According to PET-OMat-S (machine-learned potential), Fe7Al2 in P-3m1 has a formation energy of -0.2 eV/atom.
According to AM05, ScYGe₂ in Amm2, #38 has a formation energy of -0.9 eV/atom.
At the SevenNet-l3i5 (machine-learned potential) level, Al₄BaGe₂Si in P4/mmm, #123 (remark: doubtful: it relaxed to a cell whose proportions differ from the given one's by over 8%) shows a formation energy of -0.2 eV/atom.
At the DFT (PBEsol) level, Tl₂GeS in I4̄2d, #122 shows a formation energy of 0.1 eV/atom.
According to MS2, AgGa3As2S2 in P-4m2 (remark: doubtful: it includes the strain energy of another functional's geometry) has a formation energy of -0.4 eV/atom.
When TeO3 (R-3c) is measured, the formation enthalpy is -83.6 kcal/mol. According to DFT (LDA), beta-tellurium trioxide (remark: doubtful: it includes the strain energy of another functional's geometry) has a formation energy of -1.3 eV/atom.
According to DFT (LDA), HgMoO4 in C2/c (remark: doubtful: it includes the strain energy of another functional's geometry) has a formation energy of -1.8 eV/atom.
According to PET-OMat-S (machine-learned potential), AuPdCa in Imma, #74 has a formation energy of -0.7 eV/atom.